Simulation summary

r²SCAN predicts that tetragonal Sr2NiH4 [I4/mmm] has an atomic volume of 14.4 Å³/atom.
PBEsol gives monoclinic Hf8Zr3TiN4 [C2/m] an atomic volume of 16.9 Å³/atom.
r2SCAN+D4 gives rhombohedral La4Cs4SeS3Te4 [R3m] an atomic volume of 38.1 Å³/atom.
PBEsol gives orthorhombic Ti8In2N4SeS [Imm2] an atomic volume of 13.2 Å³/atom.
PBEsol predicts that L12 NbAl3 has an atomic volume of 15.6 Å³/atom.
r2SCAN+D3(BJ) predicts that Ti6TeSe5 [Cmm2] has an atomic volume of 18.9 Å³/atom.
PBEsol predicts that tetragonal TiPt5P [P4/mmm] has an atomic volume of 15.0 Å³/atom.
r2SCAN+SOC gives hexagonal Rh3Sn [P6_3/mmc] an atomic volume of 15.1 Å³/atom.